With PBEsol, we obtain for Co2IrSi2 (P3m1) a magnetic moment of 0.2 μB per atom.